compound  space group  system  functional  remark  result
tetragonal MgMo$_2$Si$_2$ (100) surface  P4/mbm  13.2-Å-thick slab  r2SCAN  -  surface formation energy 2.61 J m⁻²
monoclinic SrBiO$_3$  C2/c  As dopant on a Bi site (site 2 of 2), site fraction 1/8  HSE06  -  computed largest gap near E$_F$ 1.375 eV; computed highest occupied to lowest unoccupied eigenvalue gap 1.375 eV
tetragonal GeSiC (100) surface  I-4m2  10.0-Å-thick slab  r2SCAN  doubtful  work function 4.59 eV
triclinic V$_2$OF$_4$  P-1  neutral native O interstitial, 28-atom supercell, referenced to the pure elements  PBEsol  doubtful: it relaxed to a cell whose proportions differ from the given one's by over 8%  formation enthalpy -0.98 eV
monoclinic VMo$_4$GeSi$_2$  C2/c  Zn dopant on a Ge site, site fraction 1/4  PBEsol  -  D(E) averaged from about 0.4 eV below to about 0.4 eV above E$_F$ 0.612 states/eV per atom
Zr2AlC  R-3m  (11-20) surface, 9.9 Å film  TASK  -  D(E) averaged from about 0.2 eV below to about 0.2 eV above E$_F$ 0.556 states/eV per atom
monoclinic Na$_2$MnZrSe$_4$  P2/m  neutral vacancy on the Na sublattice (site 1 of 2), 32-atom supercell  r2SCAN  not the ground state  average displacement of first-nearest-neighbor atoms away from the defect site 0.003 Å; maximum host-atom displacement 0.075 Å
tetragonal AuCl (gold(I) chloride)  I4$_1$/amd  -  evGW0@r²SCAN  -  computed largest gap near E$_F$ 3.659 eV; computed highest occupied to lowest unoccupied eigenvalue gap 3.659 eV
AlInGa₂As₄  #111  -  PET-MAD-S 1.6 (machine-learned potential)  -  volume 24.2 Å^3/atom
cubic Ba$_2$TiSnO$_6$  Fm-3m  Al dopant on a Sn site, site fraction 1/4  PBEsol  -  a-axis lattice constant 8.058 Å; average nearest-neighbor distance at the 6-coordinate dopant site 2.006 Å; relative change in volume per atom -1.688 %
monoclinic CsKLi$_2$Cd$_2$O$_4$  Cm  -  PBEsol  -  effective mass of electrons 0.35 m0
orthorhombic Rb$_2$PdCl$_3$I (110) surface  Amm2  6.2-Å-thick slab  WC  -  computed smallest valence-to-conduction band gap at the same k-point 1.366 eV
tetragonal ScTe$_4$ (101) surface  P4/mcc  9.7-Å-thick slab  HISS+SOC  -  computed band gap E$_g$ 0.75 eV
Ir7Co  Fm-3m  Mn substituting for Co, 1 in 4  MACE-MPA-0 (machine-learned potential)  -  energy of substitution -0.82 eV
hexagonal ZrAgAl  P6$_3$/mmc  -  r2SCAN  -  D(E) averaged from about 0.4 eV below to about 0.4 eV above E$_F$ 0.719 states/eV per atom
rhombohedral NaBS$_2$ (sodium metathioborate)  R-3c  O dopant on a S site (2-fold site), site fraction 1/24  HSE06  -  computed largest gap near E$_F$ 3.634 eV; computed highest occupied to lowest unoccupied eigenvalue gap 3.634 eV